compound & space group & system & functional & remark & result \\
\hline
amorphous SiO$_2$ bearing 4.1 OH groups per square nanometer & - & N atom (in C11H24HfN3; bonded to 2 C and Hf; one of 2 alike) of reacted HfCp(NMe2)3 (turned into C11H24HfN3 (with H from the slab, on O)), θ = 0.69 nm⁻² & r2SCAN ΔSCF on r2SCAN+rVV10 geometries & its lab check passed, but had no case like this; one small patch, and a learned potential made the glass; the surface is metastable, as it has a lower form; other products may be lower & core-level N 1s binding energy (from the vacuum level of the adsorbate-free surface, calibrated to one measured line) 402.80 eV \\
TiCl4 adsorbed on Pt(111), with a quarter layer of O in fcc hollows (2×2) & - & coverage 0.94 per nm², intact & r2SCAN+rVV10 & the program warned about an electronic state; a bond of the surface opens & deformation energy of the surface 2.47 eV; deformation energy of the adsorbate 2.65 eV; interaction energy of the deformed adsorbate and surface -7.31 eV; nonlocal dispersion term of the adsorption energy -0.75 eV; zero-point energy change on adsorption 0.03 eV; highest harmonic wavenumber of the adsorbate 795 cm-1 \\
Ge substituting for one Mo atom at a depth of 4.1 Å in Si-terminated Mo$_3$Si(110) & - & - & BEEF-vdW on rescaled rev-vdW-DF2 geometries & the same calculation in rev-vdW-DF2 missed its lab check on pure metals & substitution energy (Ge taken from solid Ge, Mo returned to solid Mo) 1.73 eV \\
InGaZnO$_4$ in the amorphous phase & - & In atom (with a share of the trapped electrons; neighbours O at 2.10, 2.23, 2.25, 2.36 and 2.44 Å; nearest metal In at 2.79 Å; 5.1 Å from the defect) at interstitial H (charge -1; as a hydroxyl; nearest metals Zn at 2.4 Å, Ga at 2.5 Å, Ga at 2.5 Å, In at 2.7 Å and Zn at 3.2 Å) & LAK ΔSCF on r2SCAN geometries & not checked against measurements; a learned potential made the glass; metals trap two of the electrons, and in HSE06 such forms are almost never as stable as charge +1; includes a lasting rearrangement of the glass; without the cell's charged background, about 0.2 eV higher per unit of positive charge & core-level In 3d binding-energy shift (relative to its element's mean in the defect-free film) -0.36 eV \\
clean Ru(0001) surface & - & reaction HfCl4 → HfCl3* + Cl* at a full inhibitor layer of acetylacetone (enol) (bound by Hacac → C5H7O2* + ½ H2; 2.5 per nm²), 1.57 nm² periodic slab, gas held at 10 Pa & transition-state theory on optB88-vdW//r2SCAN+rVV10 & not checked against measurements; the inhibitors move aside, over an unknown barrier; the product can fall back, so it assumes a further step that takes 1 s; with estimated vibrations & log10 of the net rate per site in s⁻¹, ignoring competing reactions (150 °C) -0.9; log10 of the net rate per site in s⁻¹, ignoring competing reactions (250 °C) -2.5; log10 of the net rate per site in s⁻¹, ignoring competing reactions (350 °C) -4.2 \\
anatase (TiO$_2$) & - & P-for-O substitution & HSE06 & this charge state isn't settled & distance from the P atom to its nearest neighbour, O (charge +7) 1.58 Å; displacement of the P atom from the lattice site (charge +7) 1.87 Å; distance from the P atom to its nearest neighbour, O (charge +5) 1.56 Å; displacement of the P atom from the lattice site (charge +5) 1.44 Å; distance from the P atom to its nearest neighbour, Ti (charge -1) 2.26 Å; displacement of the P atom from the lattice site (charge -1) 0.76 Å \\
H-covered Si(001)-2×1 & - & band of the Ge-H stretch of GeH bonded to three Si (one mode per cell) at the reacting site after the step H* + H* → H2(g) (with one atom from each of two neighbouring top atoms that aren't dimerised (SiH-H and GeH-H); each site atom also has an outer H), 2.4 nm² cell & PBEsol & not checked against measurements; the product may have lower forms; rough, from few k-points & infrared intensity (per cell, summed over both in-plane directions) 40 km/mol \\
reaction Al(C2H5)2(Cp)* → Al(C2H5)2* + (Cp)* on Al-terminated RuAl(100) & - & - & harmonic transition-state theory on rev-vdW-DF2 & this method missed its lab check on barriers & log10 of the forward rate constant in s⁻¹ (200 °C) 8.5; log10 of the forward rate constant in s⁻¹ (300 °C) 9.4; log10 of the forward rate constant in s⁻¹ (400 °C) 10.0; log10 of the backward rate constant in s⁻¹ (300 °C, per site at unit coverages) 9.3; log10 of the reaction probability per collision from the gas (300 °C) 0.0 \\
Si(nPr)Cl3 adsorbed on bare β-Mo2N(001) & - & coverage 0.69 per nm², intact & r2SCAN+rVV10 & this method missed its lab check; the surface is metastable, as it has a lower form; at best metastable, as a reacted form is lower in r2SCAN+rVV10; a bond of the surface opens & adsorption energy (negative if bound) -2.10 eV \\
the gas-phase ligand exchange NbI5 + BH3 → NbHI4 + BH2I & - & - & ωB97X-D3(BJ) & - & reaction entropy at 298 K and 1 bar 25.2 J/(mol K); zero-point contribution to the reaction enthalpy 3.3 kJ/mol \\
VS$_2$ → VS + S (gas phase) & - & - & ωB97M-V//ωB97X-D3(BJ) & not checked against measurements; unsure, as CCSD(T) disagrees & bond dissociation energy at 0 K 3.81 eV \\
gaseous HfI(NMe2) & - & name: (dimethylamido)iodohafnium & B2GP-PLYP-D3(BJ)//ωB97X-D3(BJ) & not checked against measurements & vertical ionization energy 6.61 eV; adiabatic ionization energy 6.36 eV; adiabatic electron affinity 0.75 eV \\
monoclinic HfO2 & P21/c & C on O's site next to Sr on Hf's site, charge +4, at a 3-fold site of O, C1 symmetry, local vibrational mode: the highest of 4, mainly a stretch of O-C & RPBE at r2SCAN's lattice & its lab check passed, but had no case like this & harmonic wavenumber 1456 cm-1 \\
the reaction SiHN(C(CH3)(NCH(CH3)2))(CH(CH3)2)* → iPr-amd* + SiH* on Ni/Si-terminated NiSi(010) (axes b < a < c) & - & iPr-amd: N,N'-diisopropylacetamidinate & rev-vdW-DF2 & not checked against measurements & reaction energy (each species adsorbed separately) -0.68 eV \\
In$_2$O$_3$ in the amorphous phase & - & O atom (bonded to 4 In; 3.69 Å from the defect) at interstitial H (charge +1; as a hydroxyl; nearest metals In at 2.6 Å, In at 2.6 Å, In at 2.8 Å, In at 2.8 Å and In at 3.5 Å) & r2SCAN & such values missed their lab check; a learned potential made the glass & quadrupole coupling C_Q of ¹⁷O 3.32 MHz; field-gradient asymmetry η 0.80 \\
polar orthorhombic (Pca21) Hf0.5Zr0.5O2 with Al on 12.5% of the cation sites and Nb on 12.5% of the cation sites & - & stress-free, one quasi-random Hf12Zr12Al4Nb4O64 cell, uniform polarization reversal with the polar and spacer layers swapping roles & r2SCAN+rVV10 & this method missed its lab check; real films switch at far lower fields & intrinsic coercive field from the path's steepest slope (forward) 5.2 MV/cm; intrinsic coercive field from the path's steepest slope (backward) 5.1 MV/cm \\